Computed values

Calculations on Fe$_2$K$_3$H$_9$ in P6$_3$/mmc with HSE06 hybrid DFT yield a calculated smallest direct gap of 2.96 eV.
With r2SCAN meta-GGA, we obtain for VZn$_2$IO$_7$ in Pc a switching energy barrier ΔE (upper limit) of 284 meV per atom, an upper limit on the depth of the polar energy well of 284 meV per atom, an upper bound on the theoretical polarization switching field of 85.4 MV/cm and an excess energy of the non-polar reference phase over the polar crystal of 284 meV per atom.
Calculations on EuHgSn in P63mc with r2SCAN meta-GGA yield a principal EFG component V$_{zz}$ at the Hg site of 12.9 ×10²¹ V/m² and a η$_Q$(Hg) of 0.00.
With r2SCAN meta-GGA, we obtain for MnSrBaS$_3$ in Pnma an antiferromagnetic transition temperature of 29 K.
Calculations on RuMn$_3$Ti$_2$ in P6$_3$/mmc with r²SCAN + SOC yield a Mn orbital moment for magnetization along the a axis of 0.008 μ_B, a Ru orbital moment for magnetization along the a axis of -0.013 μ_B, a m$_{orb}$(Mn) for M ∥ c of 0.006 μ_B and a m$_{orb}$(Ru) for M ∥ c of -0.006 μ_B.
With r2SCAN meta-GGA, we obtain for the 197Au Mössbauer spectrum of TmAu in Cmcm an electric quadrupole splitting at the gold nucleus of 2.38 mm/s, a principal EFG component V$_{zz}$ at the Au site of 22.3 ×10²¹ V/m² and a η$_Q$(Au) of 0.15.
Calculations on VPd2Pt9 in P4/mmm with r²SCAN + SOC yield a m$_{orb}$(Pd) for M ∥ c of -0.012 μ_B and a Pd orbital moment for magnetization along the a axis of -0.015 μ_B.
Calculations on a substitutional W impurity at the Ta site in Ta$_3$Bi$_7$O$_{18}$ in P1 (1a site at (0.83, 0.65, 0.79)) with r²SCAN with HSE06 band edges yield an ε(+/0) − E$_v$ of 2.81 eV and a donor ionization energy (+/0) of 0.85 eV.
Calculations on Ca$_3$SrBa$_2$Te$_6$ in C2/m with HSE06 + SOC yield a S (undoped, τ ∝ 1/DOS, 900 K) of -116 uV/K.
Calculations on Ru$_2$VHf$_3$ in P4/mmm with r²SCAN + SOC yield a MAE per unit volume of 0.94 MJ/m³ and a magnetic anisotropy energy (MAE) of 0.61 meV per magnetic atom.
With r²SCAN with HSE06 band edges, we obtain for C on O's site in Tm6UO12 in R-3 (site 18f at 0.03 0.2 0.89) (remark: further charges may be stable) a ZPL position for hole capture by a center of charge +3 of 1.87 eV, a lattice relaxation energy for hole capture by the +3 charge state of 0.87 eV, a ⟨ħω⟩ (h⁺ capture, initial q = +3) of 90 meV, a lower bound on the electron–phonon coupling strength (Huang–Rhys S) for hole capture at defect charge +3 of 9.7, a classical barrier ΔE$_b$ for non-radiative hole capture in the +3 charge state of 0.29 eV and a luminescence peak if a centre of charge +3 captures a hole radiatively of 1.01 eV.
With r2SCAN meta-GGA, we obtain for the Mg–Sr complex ($\mathrm{Mg_{Al}}$–$\mathrm{Sr_{La}}$) in rhombohedral AlLaO$_3$ (remark: a level of Mg_Al–Sr_La may be missing) an ε(0/2−) − E$_v$ of -0.30 eV.
Calculations on MnYb$_2$H$_6$ in Fm$\bar{3}$m with r2SCAN meta-GGA yield an ytterbium 5d occupation number per atom of 1.8, an occupied Yb 5d band centre relative to E$_F$ of -4.23 eV, an ytterbium 4f occupation number per atom of 13.5, an occupied Yb 4f band centre relative to E$_F$ of -0.99 eV, a manganese 3d occupation number per atom of 6.2 and an occupied Mn 3d band centre relative to E$_F$ of -1.13 eV.
With r²SCAN+rVV10 with HSE06 band edges, we obtain for a substitutional C impurity at the Sb site in hexagonal antiperovskite Ba$_3$SbN a classical barrier ΔE$_b$ for non-radiative hole capture in the -1 charge state of 0.29 eV and a luminescence peak if a centre of charge -1 captures a hole radiatively of 0.63 eV.
With r²SCAN + SOC, we obtain for V6FeRh in Cmmm a m$_{orb}$(Fe) for M ∥ c of 0.032 μ_B, a m$_{orb}$(Rh) for M ∥ c of 0.015 μ_B, a Fe orbital magnetic moment (spin quantization axis along b) of 0.031 μ_B and a Rh orbital magnetic moment (spin quantization axis along b) of 0.015 μ_B.
Calculations on Ir$_2$Gd$_2$O$_7$ in Fd$\bar{3}$m with r2SCAN meta-GGA yield a size of the Ir NMR quadrupolar coupling C$_Q$ of 220 MHz and a highest nuclear quadrupole resonance frequency of iridium of 110 MHz.
Calculations on KAgHgBr5 in C2/c with r²SCAN+rVV10 yield a principal EFG component V$_{zz}$ at the Hg site of 21.8 ×10²¹ V/m², a η$_Q$(Hg) of 0.20, a size of the Hg NMR quadrupolar coupling C$_Q$ of 204 MHz and a highest nuclear quadrupole resonance frequency of mercury of 103 MHz.
Calculations on F on O's site in Ba3MgNb2O9 in P-3m1 (site 6i at 0.17 0.83 0.67) with r²SCAN with HSE06 band edges (remark: further charges may be stable) yield a donor ionization energy (+/0) of 0.36 eV.
With r2SCAN meta-GGA, we obtain for Fe-B-Ta glass (16 at.% B and 11 at.% Ta, balance Fe) (remark: a learned potential made the glass; the density missed its lab check) a mean coordination by solid-angle shells of 12.235 and a mean bond length by solid-angle shells of 2.544 Å.
Calculations on Hf4IrAu in P4/mmm with r2SCAN meta-GGA yield a size of the Au NMR quadrupolar coupling C$_Q$ of 271 MHz and a highest nuclear quadrupole resonance frequency of gold of 136 MHz.
Calculations on Ca$_3$C$_3$Se in Cmmm with r²SCAN shifted to the HSE06 gap yield a calculated excess of the optical onset over the energy gap of 0.14 eV and an absorption coefficient at 589 nm from direct transitions of 4.0 per μm.
With r2SCAN meta-GGA, we obtain for PtNi$_2$Cr in P4/mmm a principal EFG component V$_{zz}$ at the Pt site of -5.11 ×10²¹ V/m² and a η$_Q$(Pt) of 0.00.
Calculations on Ti5SiB2 in I4/mcm with r2SCAN meta-GGA yield a magnetic Curie temperature of 282 K, a magnetic transition temperature from mean-field theory (MFT) of 448 K, a θ$_{CW}$ of 401 K, a spin wave stiffness parameter D$_{sw}$ of 265 meV Å² and an exchange stiffness parameter of 4.1 pJ/m.
With r²SCAN + SOC, we obtain for NiCo$_2$Zr in Cmcm a MAE per unit volume of 0.19 MJ/m³ and a magnetic anisotropy energy (MAE) of 0.032 meV per magnetic atom.